Within DFT (r2SCAN), the C_B-Si_B associate in BN [F-43m] (charge state 0) (remark: such values missed their lab check, which had only other elements) is found to have an initial-state B 1s core-level shift (CLS) in binding energy vs. pristine bulk, mean over 2 atoms 2.1 Å from the defect centre of 0.32 eV, an initial-state B 1s core-level shift (CLS) in binding energy vs. pristine bulk, mean over 2 atoms 2.8 Å from the defect centre of 0.28 eV, an initial-state B 1s core-level shift (CLS) in binding energy vs. pristine bulk, mean over 2 atoms 3.0 Å from the defect centre of 0.22 eV, an initial-state B 1s core-level shift (CLS) in binding energy vs. pristine bulk, mean over 2 atoms 3.7 Å from the defect centre of -0.64 eV and an initial-state B 1s core-level binding energy shift relative to the pristine crystal for an atom 4.0 Å from the defect center of -0.67 eV.